Computed values

r²SCAN+rVV10 predicts that rhombohedral Mn3TeS8 in R-3m, no. 166 has a magnetic moment per atom of 0.75 μ_B/atom.
r2SCAN gives monazite-type PuPO4 a magnetic moment per atom of 0.83 μ_B/atom.
r2SCAN gives Sr2NiHfS5 in Cmc21 a magnetic moment per atom of 0.00 μ_B/atom.
r2SCAN gives tetragonal Ni14MnMo in P4/mmm, no. 123 a magnetic moment per atom of 0.72 μ_B/atom.
r²SCAN+rVV10 gives C12H14CuN4O4 in P21 a magnetic moment per atom of 0.03 μ_B/atom.
r²SCAN+U predicts that monoclinic MnBi3O7 in Pm, no. 6 has a magnetic moment per atom of 0.00 μ_B/atom.
r2SCAN predicts that monoclinic EuRb3F7 in Cm, no. 8 has a magnetic moment per atom of 0.45 μ_B/atom.
r²SCAN+rVV10 gives orthorhombic Am2Se2S in Cmcm, no. 63 a magnetic moment per atom of 2.40 μ_B/atom.
r²SCAN+U predicts that Magnéli phase V9O17 has a magnetic moment per atom of 0.42 μ_B/atom.
r2SCAN gives tetragonal Pd3Ti2Mg in P4/mmm, no. 123 a magnetic moment per atom of 0.00 μ_B/atom.
r²SCAN+rVV10 predicts that C26H22Cu3N8O10 in P-1 has a magnetic moment per atom of 0.01 μ_B/atom.
r2SCAN gives orthorhombic AgPt4 in Immm, no. 71 a magnetic moment per atom of 0.20 μ_B/atom.